Ba2LuO3F [P4/nmm, No. 129] by SevenNet-l3i5+D3(BJ) (machine-learned potential) => isotropic shear modulus μ (Hill approximation) 38.47 GPa, Hill-averaged Young's modulus 99.64 GPa, stiffness matrix element C11 143.0 GPa, stiffness matrix element C12 53.17 GPa, stiffness matrix element C13 52.93 GPa, stiffness matrix element C33 126.8 GPa
BeAl2Te3Se [P1, No. 1] by PBEsol => isotropic shear modulus μ (Hill approximation) 25.11 GPa, Hill-averaged Young's modulus 62.32 GPa, maximum zone-centre vibrational frequency of the computational cell 472.2 cm⁻¹, mixing energy relative to BeAl2Te4 and BeAl2Se4 in the I-4 structure 13.23 meV/atom, Poisson's ratio (Hill) 0.241, polycrystalline P-wave velocity 3.965 km s⁻¹
K3LaY2Te6 [C2/m, No. 12] by PBEsol => isotropic shear modulus μ (Hill approximation) 17.11 GPa, Hill-averaged Young's modulus 42.85 GPa, maximum zone-centre vibrational frequency of the computational cell 170.4 cm⁻¹, mixing energy relative to KLaTe2 and KYTe2 in the R-3m structure 3.743 meV/atom, Poisson's ratio (Hill) 0.253, polycrystalline P-wave velocity 3.322 km s⁻¹
LiInO2 [R-3m, No. 166] by PBEsol+D3 => isotropic shear modulus μ (Hill approximation) 54.77 GPa, Hill-averaged Young's modulus 139.6 GPa, stiffness matrix element C11 243.7 GPa, stiffness matrix element C12 85.75 GPa, stiffness matrix element C13 44.06 GPa
ordered Hf0.75Zr0.25VGe [I4mm, No. 107] by PET-OMat-S (machine-learned potential) => isotropic shear modulus μ (Hill approximation) 57.83 GPa, Hill-averaged Young's modulus 154.0 GPa, maximum zone-centre vibrational frequency of the computational cell 296.9 cm⁻¹, mixing energy relative to HfVGe and ZrVGe in the P4/nmm structure 0.430 meV/atom, Poisson's ratio (Hill) 0.332, polycrystalline P-wave velocity 4.975 km s⁻¹
ordered In0.5Ga0.5Sb0.25As0.75 [C2, No. 5] by PBEsol => isotropic shear modulus μ (Hill approximation) 30.66 GPa, Hill-averaged Young's modulus 78.07 GPa, maximum zone-centre vibrational frequency of the computational cell 249.2 cm⁻¹, mixing energy relative to InGaAs2 and InGaSb2 in the I-42d structure 13.41 meV/atom, Poisson's ratio (Hill) 0.273, calculated Vickers hardness (empirical relation) 4.630 GPa
Be4SeO3 [P-43m, No. 215] by PET-OMat-S (machine-learned potential) => isotropic shear modulus μ (Hill approximation) 74.89 GPa, Hill-averaged Young's modulus 190.6 GPa, maximum zone-centre vibrational frequency of the computational cell 873.9 cm⁻¹, mixing energy relative to BeSe and BeO in the F-43m structure 419.7 meV/atom, Poisson's ratio (Hill) 0.273, polycrystalline P-wave velocity 8.139 km s⁻¹
Ta4Pt3 [P6/mmm] by EAM (force field) => isotropic shear modulus μ (Hill approximation) 48.91 GPa, Hill-averaged Young's modulus 134.7 GPa, stiffness matrix element C11 264.0 GPa, stiffness matrix element C12 148.6 GPa, stiffness matrix element C13 133.8 GPa, stiffness matrix element C33 284.2 GPa
ordered Ge0.25Si0.75O2 [Cmmm, No. 65] by PET-OMAD-S (machine-learned potential) => isotropic shear modulus μ (Hill approximation) 185.5 GPa, Hill-averaged Young's modulus 452.4 GPa, Poisson's ratio (Hill) 0.219, polycrystalline P-wave velocity 10.38 km s⁻¹, polycrystalline transverse sound velocity 6.226 km s⁻¹, elastic-constant Debye temperature TD 1015 K
TaAuPtPd [I-4m2, No. 119] by SevenNet-0 (machine-learned potential) => isotropic shear modulus μ (Hill approximation) 50.35 GPa, Hill-averaged Young's modulus 141.2 GPa, stiffness matrix element C11 278.6 GPa, stiffness matrix element C12 231.9 GPa, stiffness matrix element C13 207.7 GPa, stiffness matrix element C33 317.9 GPa
Zn6STe5 [C222, No. 21] by Stillinger-Weber (force field) => isotropic shear modulus μ (Hill approximation) 25.11 GPa, Hill-averaged Young's modulus 66.93 GPa, Poisson's ratio (Hill) 0.333, polycrystalline P-wave velocity 4.273 km s⁻¹, polycrystalline transverse sound velocity 2.140 km s⁻¹, elastic-constant Debye temperature TD 238.8 K
Ge2Sn2S3Se [R3m] by r²SCAN (remark: doubtful: it relaxed to a cell whose proportions differ from the given one's by over 8%) => isotropic shear modulus μ (Hill approximation) 16.26 GPa, Hill-averaged Young's modulus 40.58 GPa, stiffness matrix element C11 82.89 GPa, stiffness matrix element C12 26.35 GPa, stiffness matrix element C13 24.45 GPa